Calculated properties

Task: estimate the HSE06 result for HfAl2F8 (C2/m) (+2% biaxial strain in the (010) plane, other dimensions held) (remark: doubtful).
Answer: mean electron effective mass 5.09 m_e

Task: estimate the TASK result for Al2B4NAs5 (Cm, monoclinic).
Answer: mean electron effective mass 0.36 m_e

Task: estimate the r²SCAN result for InGaMgO4 (R3m, rhombohedral) (under biaxial strain of -1.6% in the (0001) plane).
Answer: mean electron effective mass 0.27 m_e

Q: What does r²SCAN give for Al7NP6 (R3m, rhombohedral)?
A: The mean electron effective mass is 0.35 m_e.

Task: estimate the GGA-PBEsol result for KNaLiAg3P2 (R3m, rhombohedral).
Answer: mean electron effective mass 0.30 m_e

Task: estimate the r²SCAN result for CsNa2SbSe4 (I-42m) (-0.8% uniaxial strain along [100]).
Answer: mean electron effective mass 0.81 m_e

Task: estimate the HSE06 result for chalcopyrite CuGaTe2 (I-42d) (+0.5% uniaxial strain along [110]).
Answer: mean electron effective mass 0.10 m_e

Q: What does GGA-PBEsol give for InGa2Al3P6 (R3, rhombohedral)?
A: The mean electron effective mass is 0.30 m_e.